Calculated properties

tetragonal ZrZn6Ba6S14 [I4/mcm]
functional: HSEsol
calculated band gap: 2.60 eV

orthorhombic ZrSc2S4 [Cmmm]
functional: r²SCAN+rVV10
mass density: 3.74 g cm⁻³
signed distance to the hull of all other phases (positive above): 26 meV per atom
atomisation energy per atom: 5.92 eV per atom
electronic density of states at the Fermi level N(EF): 0.44 per eV per atom

ScHfTi2CoPd11 [Amm2]
functional: r2SCAN
bulk modulus K: 181 GPa

B5O3N3 [Cc]
functional: HSE06
calculated smallest valence-to-conduction band separation at the same k-point: 5.91 eV